1. Ce2 Cl5 N2 (No. 65), pressurized to 2 GPa: r2SCAN a 8.319 Å, lattice constant b 13.61 Å, unit-cell edge length c 4.011 Å, mass per unit volume 3.552 g/cm^3, mean nearest-neighbour distance 2.435 Å, minimum distance from Ce to its nearest neighbors 2.006 Å
2. C3 Nb2 Ru2 (No. 12), +2% isotropic strain within the (010) plane: r2SCAN a 10.52 Å, lattice constant b 3.178 Å, unit-cell edge length c 5.320 Å, mass per unit volume 8.231 g/cm^3, mean nearest-neighbour distance 2.098 Å, minimum distance from C to its nearest neighbors 2.036 Å
3. C1 Ge3 Si1 (No. 8): r2SCAN a 12.03 Å, lattice constant b 3.672 Å, unit-cell edge length c 9.008 Å, mass per unit volume 4.923 g/cm^3, mean nearest-neighbour distance 2.142 Å, lattice parameter β (conventional cell) 119.0 °
4. In3 Se4 (No. 166), pressurized to 1 GPa: r²SCAN+D3(BJ) a 3.977 Å, unit-cell edge length c 37.69 Å, mass per unit volume 6.372 g/cm^3, mean nearest-neighbour distance 2.715 Å, minimum distance from In to its nearest neighbors 2.640 Å, longest center-to-vertex distance in the In coordination polyhedron 2.815 Å [expt.: In3 Se4 (layered rhombohedral, R-3m) at ambient pressure: a = 3.964, c = 39.59 Å]